Computed values

r2SCAN+rVV10 with HSE06 band edges gives P4/ncc tristrontium silicate (101) on top of I-4 boron phosphate (100) a VBM of Sr3SiO5 relative to BPO4 of 2.93 eV and a CBM of Sr3SiO5 relative to BPO4 of -1.10 eV.

r2SCAN+rVV10 with HSE06 band edges gives P6_3mc cadmium bromide (0001) on top of I-42d copper indium diselenide (101) a VBM of CdBr2 relative to CuInSe2 of -2.27 eV and a CBM of CdBr2 relative to CuInSe2 of 0.873 eV.

r2SCAN+rVV10 with HSE06 band edges predicts that Pna2_1 zinc chloride (100) on top of Cmcm indium(I) iodide (001) has a VBM of ZnCl2 relative to InI of -2.92 eV and a CBM of ZnCl2 relative to InI of 1.23 eV.

r2SCAN+rVV10 with HSE06 band edges gives P-4m2 InGaAs2(100) [zincblende (110)] on top of I-42d copper gallium diselenide (101) a VBM of InGaAs2 relative to CuGaSe2 of 0.324 eV and a CBM of InGaAs2 relative to CuGaSe2 of -0.481 eV.

r2SCAN+rVV10 with HSE06 band edges predicts that I4/mmm strontium orthotitanate (001) on top of Fm-3m lead sulfide (100) has a VBM of Sr2TiO4 relative to PbS of -1.59 eV and a CBM of Sr2TiO4 relative to PbS of 1.50 eV.

r2SCAN+rVV10 with HSE06 band edges predicts that I4/mcm TlInTe2(110) on Fd-3m Ge(111) has a VBM of TlInTe2 relative to Ge of -0.747 eV and a CBM of TlInTe2 relative to Ge of -0.506 eV.

r2SCAN+rVV10 with HSE06 band edges predicts that Fm-3m lead telluride (100) on top of I4/mmm Ca4P2O(001) has a VBM of PbTe relative to Ca4P2O of 1.15 eV and a CBM of PbTe relative to Ca4P2O of -0.497 eV.

r2SCAN+rVV10 with HSE06 band edges gives R-3m RbHoO2(10-14) on top of C2/m arsenic telluride (201) (remark: 4f levels left out) a VBM of RbHoO2 relative to As2Te3 of -1.06 eV and a CBM of RbHoO2 relative to As2Te3 of 3.34 eV.

r2SCAN+rVV10 with HSE06 band edges gives I4/mcm potassium azide (112) on top of I-42m silver zinc tin sulfide (001) a VBM of KN3 relative to Ag2ZnSnS4 of -0.852 eV and a CBM of KN3 relative to Ag2ZnSnS4 of 3.34 eV.

r2SCAN+rVV10 with HSE06 band edges predicts that I4mm BaSrTi2O6(110) [perovskite (100)] on Fm-3m CaS(100) has a VBM of BaSrTi2O6 relative to CaS of -1.72 eV and a CBM of BaSrTi2O6 relative to CaS of -1.81 eV.

r2SCAN+rVV10 with HSE06 band edges gives Fm-3m LiCl(100) on Ia-3 Lu2O3(100) a VBM of LiCl relative to Lu2O3 of -0.761 eV and a CBM of LiCl relative to Lu2O3 of 1.42 eV.

r2SCAN+rVV10 with HSE06 band edges predicts that F-43m aluminum phosphide (110) on top of F-43m aluminum arsenide (110) has a VBM of AlP relative to AlAs of -0.736 eV and a CBM of AlP relative to AlAs of -0.450 eV.

r2SCAN+rVV10 with HSE06 band edges gives 4H SiC(11-20) on Fm-3m SrO(100) a VBM of SiC relative to SrO of 3.72 eV and a CBM of SiC relative to SrO of 2.09 eV.

r2SCAN+rVV10 with HSE06 band edges gives F-43m ZrCoBi(100) on top of I-42d silver gallium selenide (101), lattice match 2 a VBM of ZrCoBi relative to AgGaSe2 of 0.269 eV and a CBM of ZrCoBi relative to AgGaSe2 of 0.175 eV.

r2SCAN+rVV10 with HSE06 band edges predicts that R-3m KPrTe2(0001) on F-43m GaAs(111)A, fit 3 (remark: 4f levels left out) has a VBM of KPrTe2 relative to GaAs of 1.07 eV and a CBM of KPrTe2 relative to GaAs of 1.37 eV.

r2SCAN+rVV10 with HSE06 band edges gives P2_1/m hexaindium heptasulfide (100) on top of R3m barium titanate (11-20) a VBM of In6S7 relative to BaTiO3 of 3.13 eV and a CBM of In6S7 relative to BaTiO3 of 0.164 eV.

r2SCAN+rVV10 with HSE06 band edges predicts that Fm-3m strontium telluride (100) on top of P3_221 silica(01-11) has a VBM of SrTe relative to SiO2 of 3.79 eV and a CBM of SrTe relative to SiO2 of -1.87 eV.

r2SCAN+rVV10 with HSE06 band edges gives I4/mmm Cs2HgO2(001) on top of P4mm barium titanate (100) a VBM of Cs2HgO2 relative to BaTiO3 of 1.20 eV and a CBM of Cs2HgO2 relative to BaTiO3 of 1.32 eV.

r2SCAN+rVV10 with HSE06 band edges predicts that F-43m BeSe(110) on Fm-3m Cs2ZrCl6(110) has a VBM of BeSe relative to Cs2ZrCl6 of 3.02 eV and a CBM of BeSe relative to Cs2ZrCl6 of 1.44 eV.

r2SCAN+rVV10 with HSE06 band edges gives Fd-3m germanium(110) on top of Pnma yttrium scandate (001) a VBM of Ge relative to YScO3 of 3.38 eV and a CBM of Ge relative to YScO3 of -2.25 eV.

r2SCAN+rVV10 with HSE06 band edges predicts that Ia-3 yttrium oxide (110) on top of Fm-3m hafnium oxide (110) has a VBM of Y2O3 relative to HfO2 of -0.740 eV and a CBM of Y2O3 relative to HfO2 of -0.494 eV.

r2SCAN+rVV10 with HSE06 band edges gives I4_1/a barium tungstate (112) on top of I-4 CZTS(001), lattice match 3 a VBM of BaWO4 relative to Cu2ZnSnS4 of -3.49 eV and a CBM of BaWO4 relative to Cu2ZnSnS4 of 1.40 eV.

r2SCAN+rVV10 with HSE06 band edges gives P4_2/mnm iron(II) fluoride (001) on top of I4/mmm Na2HgO2(001), lattice match 2 a VBM of FeF2 relative to Na2HgO2 of 1.43 eV and a CBM of FeF2 relative to Na2HgO2 of 2.35 eV.

r2SCAN+rVV10 with HSE06 band edges predicts that P-3m1 Ge2Sb2Te5(0001) on P4/nmm SrHBr(001) has a VBM of Ge2Sb2Te5 relative to SrHBr of 2.53 eV and a CBM of Ge2Sb2Te5 relative to SrHBr of -1.91 eV.